Calculations on hexagonal AuCoS2(11-20) surface (space group #194) (5.0 Å slab) with DFT (PBEsol) yield a surface energy of 0.9 J m⁻².
Calculations on a Bi dopant on an Ir site (site 2 of 2) in FeIr$_{3}$ (space group P4/mmm) (1/24 substitution) with PBEsol+SOC (remark: doubtful) yield a total spin moment per cell of 0.262 μB.
Calculations on PtPd2Au (space group R-3m) with MS-PBEl yield a computed energy band gap of 0.0 eV.
With rev-vdW-DF2, we obtain for orthorhombic Pd4BiAs3 (space group #44) a density of states N(E) averaged over approximately E_F ± 0.2 eV of 0.431 states/eV per atom.
Calculations on rhombohedral Zr2AlC (space group #166) with HSEsol yield a density of states N(E) averaged over approximately E_F ± 0.2 eV of 0.242 states/eV per atom and an average Fermi velocity of 6.515 10⁵ m/s.
With vdW-DF-cx, we obtain for monoclinic Ti3Zr2C2N3(100) surface (space group #12) (9.0 Å slab) a work function φ of 3.5 eV.
With OFR2, we obtain for tetragonal NiAu3 (space group #123) a density of states N(E) averaged over approximately E_F ± 0.4 eV of 0.926 states/eV per atom.
With DFT (PBEsol), we obtain for the (100) surface of MgZnO2 (space group Pna21) (8.5 Å film) a surface energy of 1.2 J m⁻².
With DFT (PBEsol), we obtain for Pd substituting for Zn in ZnO (space group F-43m) (1 in 16) a total spin moment per cell of 2.031 μB and a largest local spin magnetic moment μ_spin of 1.146 μB.
With HISS, we obtain for tetragonal Zr2N2O (space group #139) a computed minimum direct band gap of 3.720 eV.
With DFT-LDA, we obtain for tetragonal U2Co2Al(100) surface (space group #127) (3.5 Å slab) a work function φ of 3.7 eV.
Calculations on triclinic Pb2Sn3HgS6 (space group #1) with HSE06 hybrid DFT yield a computed widest band gap in the vicinity of the Fermi level of 0.595 eV and a computed HOMO-LUMO energy gap ΔE_HL of 0.595 eV.